r²SCAN gives TcSb$_{2}$ in No. 58 a formation energy per atom of -0.06 eV atom⁻¹. r²SCAN predicts that Ac$_{5}$Si$_{3}$ in No. 193 has a formation energy per atom of -0.52 eV atom⁻¹. r²SCAN predicts that Sc$_{4}$C$_{2}$SBr in No. 187 has a formation energy per atom of -1.38 eV atom⁻¹. r²SCAN gives YPd$_{5}$Tl$_{2}$ in No. 139 a formation energy per atom of -0.43 eV atom⁻¹. r²SCAN gives Pd$_{2}$PtB in No. 62 a formation energy per atom of -0.23 eV atom⁻¹. r2SCAN+rVV10 gives MoSbAs$_{22}$Te$_{12}$Se$_{24}$ in No. 6 a formation energy per atom of -0.11 eV atom⁻¹. r²SCAN predicts that VZn$_{2}$Al in No. 123 has a formation energy per atom of -0.20 eV atom⁻¹. HSE predicts that Sr7W5O22 in P-1 has a formation energy per atom of -2.68 eV atom⁻¹. r²SCAN predicts that Ti$_{5}$TaC$_{6}$ in No. 12 has a formation energy per atom of -0.98 eV atom⁻¹. r2SCAN+U predicts that K$_{3}$MoO$_{5}$ in No. 14 has a formation energy per atom of -1.90 eV atom⁻¹. r²SCAN predicts that LaTaO4 in P21 has a formation energy per atom of -3.52 eV atom⁻¹. r²SCAN predicts that BaHf$_{6}$N$_{9}$ in No. 148 has a formation energy per atom of -1.69 eV atom⁻¹. r²SCAN gives Pt$_{7}$Ge in No. 121 a formation energy per atom of -0.12 eV atom⁻¹. In experiments on RbF (Fm-3m), the formation enthalpy is -133 kcal/mol (298 K). r2SCAN+rVV10 gives rock salt RbF a formation energy per atom of -2.92 eV atom⁻¹. r2SCAN+rVV10 predicts that KS$_{4}$ in No. 5 has a formation energy per atom of -0.48 eV atom⁻¹. r²SCAN predicts that NaLa12Sn2VO24 in R-3 has a formation energy per atom of -3.26 eV atom⁻¹.